formula & space group & case & method & C$_Q$(⁶⁹Ga) [MHz] & integrated spin magnetization in the atom's Voronoi volume [electrons] \\
\hline
beta-Ga2O3 & C2/m & Ca on Ga's site next to Sn on Ga's site, charge +1, spin 1/2, on the Ga site with 6 O at a mean 2.00 Å and the Ga site with 6 O at a mean 2.00 Å, about C1 symmetry, nucleus: Ga with 6 O at 1.93 to 2.06 Å, 2.06 Å from the atom with the most spin & r²SCAN on HSE06 geometries & 12.1 & -0.006 \\
wurtzite GaN & - & calcium-for-gallium substitution complexed with a silicon-for-gallium substitution, charge +1, spin 1/2, about C1 symmetry, nucleus: Ga with 4 N at 1.92 to 1.96 Å, 1.96 Å from the atom with the most spin & DD-PBE0 on HSE06 geometries & 20.4 & -0.007 \\